Interstitial B (B_i) diffusion in Ti2CN (I4_1/amd, no. 141) (along the fastest diffusion direction, in the (001) plane) was studied in RPBE + harmonic transition-state theory on rescaled r2SCAN geometries and vibrations (remark: not checked against measurements; most of the impurity would be trapped at vacancies, so a measured diffusivity would be lower), where its log10 diffusivity (m²/s, T = 100 °C) equals -22.1, its log10 diffusivity (m²/s, T = 400 °C) equals -15.3, its log10 diffusivity (m²/s, T = 800 °C) equals -12.1, its diffusion activation energy Q (from the slope of the Arrhenius plot at 400 °C) equals 1.13 eV and its log10 of the diffusion pre-exponential factor D_0 (m²/s) at 400 °C equals -6.8.
Within r2SCAN+rVV10 + harmonic transition-state theory on rescaled r2SCAN geometries and vibrations, interstitial Br (Br_i) diffusion in Al3Ti (I4/mmm, no. 139) (stable site: Br in place of Al, Al pushed out, slowest path, the [001] direction) (remark: not checked against measurements; one saddle of the network is mostly a move of host atoms, with an assumed prefactor; most of the impurity would be trapped at vacancies, so a measured diffusivity would be lower) is found to have a log10 diffusivity (m²/s, T = 100 °C) of -25.6, a log10 diffusivity (m²/s, T = 400 °C) of -17.6, a log10 diffusivity (m²/s, T = 800 °C) of -14.0, a diffusion activation energy Q (from the slope of the Arrhenius plot at 400 °C) of 1.31 eV and a log10 of the diffusion pre-exponential factor D_0 (m²/s) at 400 °C of -7.8.